{"compound": "gas-phase reaction MnCp(CO)2(NMe3) → MnCp(CO)2 + NMe3", "method": "ωB97M-V//PBE0-D3(BJ)", "remark": "this method missed its lab check; unsure, as CCSD(T) disagrees; a ground state's spin is unsure", "bond dissociation enthalpy at 298 K [kJ mol⁻¹]": 110.7, "Δ_rG (298 K, 1 bar) [kJ mol⁻¹]": 48, "Δ_rG (500 K, 1 bar) [kJ mol⁻¹]": 5, "Δ_rG (700 K, 1 bar) [kJ mol⁻¹]": -37}
{"compound": "the gas-phase reaction Ge(triaz)2 → Ge(triaz) + triaz", "system": "triaz: 1,3-diisopropyltriazenido", "method": "r2SCAN-D4//PBE0-D3(BJ)", "remark": "not checked against measurements", "bond dissociation enthalpy at 298 K [kJ mol⁻¹]": 251.6}
{"compound": "gas-phase reaction AlH2 → AlH + H", "method": "ωB97M(2)//PBE0-D3(BJ)", "remark": "not checked against measurements", "bond dissociation enthalpy at 298 K [kJ mol⁻¹]": 198.2}
{"compound": "gas-phase reaction ZnH(SMe) → ZnH + SMe", "method": "PBE0-D3(BJ)", "remark": "not checked against measurements", "bond dissociation enthalpy at 298 K [kJ mol⁻¹]": 318.5, "reaction entropy at 298 K and 1 bar [J/(mol K)]": 137}
{"compound": "gas-phase reaction Ir(EtCp)(CO)2 → Ir(CO)2 + EtCp", "method": "r2SCAN-D4//PBE0-D3(BJ)", "remark": "not checked against measurements; spin-orbit coupling is treated only roughly", "bond dissociation enthalpy at 298 K [kJ mol⁻¹]": 381.3}
{"compound": "gas-phase reaction MgCl(NH2) → MgCl + NH2", "method": "ωB97M-V//PBE0-D3(BJ)", "remark": "not checked against measurements", "bond dissociation enthalpy at 298 K [kJ mol⁻¹]": 354.2, "Δ_rG (298 K, 1 bar) [kJ mol⁻¹]": 313, "Δ_rG (500 K, 1 bar) [kJ mol⁻¹]": 284, "Δ_rG (700 K, 1 bar) [kJ mol⁻¹]": 257}
{"compound": "gas-phase reaction CuCl(SMe2) → CuCl + Me2S", "method": "CCSD(T)//PBE0-D3(BJ)", "bond dissociation enthalpy at 298 K [kJ mol⁻¹]": 183.3}
{"compound": "gas-phase reaction CHCl3 → CHCl2 + Cl", "method": "ωB97M-V//PBE0-D3(BJ)", "bond dissociation enthalpy at 298 K [kJ mol⁻¹]": 311.2, "Δ_rG (298 K, 1 bar) [kJ mol⁻¹]": 268, "Δ_rG (500 K, 1 bar) [kJ mol⁻¹]": 238, "Δ_rG (700 K, 1 bar) [kJ mol⁻¹]": 208}
{"compound": "the gas-phase reaction ReI3 → ReI2 + I", "method": "ωB97M-V//PBE0-D3(BJ)", "bond dissociation enthalpy at 298 K [kJ mol⁻¹]": 186.4, "Δ_rG (298 K, 1 bar) [kJ mol⁻¹]": 155, "Δ_rG (500 K, 1 bar) [kJ mol⁻¹]": 132, "Δ_rG (700 K, 1 bar) [kJ mol⁻¹]": 110}
{"compound": "gas-phase reaction TaCpCl4 → TaCl4 + Cp", "method": "PBE0-D3(BJ)", "remark": "not checked against measurements", "bond dissociation enthalpy at 298 K [kJ mol⁻¹]": 275.4, "reaction entropy at 298 K and 1 bar [J/(mol K)]": 233}
{"compound": "gas-phase reaction CF4 → CF3 + F", "method": "r2SCAN-D4//PBE0-D3(BJ)", "bond dissociation enthalpy at 298 K [kJ mol⁻¹]": 525.0}
{"compound": "the gas-phase reaction Sn(iPr)4 → Sn(iPr)3 + iPr", "method": "CCSD(T)//PBE0-D3(BJ)", "bond dissociation enthalpy at 298 K [kJ mol⁻¹]": 262.0}
{"compound": "gas-phase reaction Sc(thd)3 → Sc(thd)2 + thd", "system": "thd: 2,2,6,6-tetramethyl-3,5-heptanedionato", "method": "r2SCAN-D4//PBE0-D3(BJ)", "remark": "not checked against measurements; the functionals disagree widely", "bond dissociation enthalpy at 298 K [kJ mol⁻¹]": 448.9}
{"compound": "the gas-phase reaction InFCl2 → InFCl + Cl", "method": "r2SCAN-D4//PBE0-D3(BJ)", "remark": "not checked against measurements", "bond dissociation enthalpy at 298 K [kJ mol⁻¹]": 350.0}
{"compound": "gas-phase reaction Sc(iPr)3 → Sc(iPr)2 + iPr", "method": "ωB97M(2)//PBE0-D3(BJ)", "remark": "not checked against measurements", "bond dissociation enthalpy at 298 K [kJ mol⁻¹]": 268.3}
{"compound": "gas-phase reaction RhCp(CO)(PEt3) → RhCp(CO) + PEt3", "method": "PBE0-D3(BJ)", "remark": "not checked against measurements; a ground state's spin is unsure", "bond dissociation enthalpy at 298 K [kJ mol⁻¹]": 267.2, "reaction entropy at 298 K and 1 bar [J/(mol K)]": 195}
{"compound": "gas-phase reaction RhCl(PF3)2 → RhCl(PF3) + PF3", "method": "r2SCAN-D4//PBE0-D3(BJ)", "remark": "not checked against measurements; spin-orbit coupling is treated only roughly; a ground state's spin is unsure", "bond dissociation enthalpy at 298 K [kJ mol⁻¹]": 225.5}
{"compound": "gas-phase reaction Ti(C5Me5)(OMe)3 → Ti(OMe)3 + C5Me5", "method": "r2SCAN-D4//PBE0-D3(BJ)", "remark": "not checked against measurements", "bond dissociation enthalpy at 298 K [kJ mol⁻¹]": 290.2}
{"compound": "gas-phase reaction AsI2 → AsI + I", "method": "ωB97M-V//PBE0-D3(BJ)", "bond dissociation enthalpy at 298 K [kJ mol⁻¹]": 178.5, "Δ_rG (298 K, 1 bar) [kJ mol⁻¹]": 146, "Δ_rG (500 K, 1 bar) [kJ mol⁻¹]": 122, "Δ_rG (700 K, 1 bar) [kJ mol⁻¹]": 99}
{"compound": "gas-phase reaction NbPhF4 → NbF4 + Ph", "method": "PBE0-D3(BJ)", "remark": "not checked against measurements", "bond dissociation enthalpy at 298 K [kJ mol⁻¹]": 267.5, "reaction entropy at 298 K and 1 bar [J/(mol K)]": 189}
{"compound": "gas-phase reaction GeH3Br → GeH2Br + H", "method": "CCSD(T)//PBE0-D3(BJ)", "bond dissociation enthalpy at 298 K [kJ mol⁻¹]": 348.9}
{"compound": "gas-phase reaction As(NiPr2)3 → As(NiPr2)2 + NiPr2", "method": "PBE0-D3(BJ)", "remark": "not checked against measurements", "bond dissociation enthalpy at 298 K [kJ mol⁻¹]": 190.0, "reaction entropy at 298 K and 1 bar [J/(mol K)]": 247}
{"compound": "gas-phase reaction Zr(NMe2)2(OiPr)2 → Zr(NMe2)(OiPr)2 + NMe2", "method": "r2SCAN-D4//PBE0-D3(BJ)", "remark": "not checked against measurements", "bond dissociation enthalpy at 298 K [kJ mol⁻¹]": 332.5}
{"compound": "gas-phase reaction CF3Cl → CF3 + Cl", "method": "CCSD(T)//PBE0-D3(BJ)", "bond dissociation enthalpy at 298 K [kJ mol⁻¹]": 356.9}
{"compound": "gas-phase reaction BeI2 → BeI + I", "method": "CCSD(T)//PBE0-D3(BJ)", "remark": "not checked against measurements", "bond dissociation enthalpy at 298 K [kJ mol⁻¹]": 384.4}
{"compound": "gas-phase reaction In(NEt2)3 → In(NEt2)2 + NEt2", "method": "PBE0-D3(BJ)", "remark": "not checked against measurements", "bond dissociation enthalpy at 298 K [kJ mol⁻¹]": 211.5, "reaction entropy at 298 K and 1 bar [J/(mol K)]": 212}
{"compound": "the gas-phase reaction AlH2(SiMe3) → AlH2 + SiMe3", "method": "ωB97M(2)//PBE0-D3(BJ)", "remark": "not checked against measurements", "bond dissociation enthalpy at 298 K [kJ mol⁻¹]": 286.0}
{"compound": "the gas-phase reaction MgCpBr → MgCp + Br", "method": "PBE0-D3(BJ)", "remark": "not checked against measurements", "bond dissociation enthalpy at 298 K [kJ mol⁻¹]": 405.9, "reaction entropy at 298 K and 1 bar [J/(mol K)]": 126}
{"compound": "the gas-phase reaction AsCl2 → AsCl + Cl", "method": "ωB97M(2)//PBE0-D3(BJ)", "bond dissociation enthalpy at 298 K [kJ mol⁻¹]": 306.5}
{"compound": "gas-phase reaction ReO3Me → ReO3 + Me", "method": "ωB97M(2)//PBE0-D3(BJ)", "bond dissociation enthalpy at 298 K [kJ mol⁻¹]": 341.1}
{"compound": "the gas-phase reaction LaCl2(OMe) → LaCl2 + OMe", "method": "ωB97M(2)//PBE0-D3(BJ)", "remark": "not checked against measurements", "bond dissociation enthalpy at 298 K [kJ mol⁻¹]": 487.5}
{"compound": "gas-phase reaction ZnMe(acac) → Zn(acac) + Me", "system": "acac: acetylacetonato", "method": "PBE0-D3(BJ)", "remark": "the same calculation in ωB97M-V missed its lab check", "bond dissociation enthalpy at 298 K [kJ mol⁻¹]": 301.6, "reaction entropy at 298 K and 1 bar [J/(mol K)]": 143}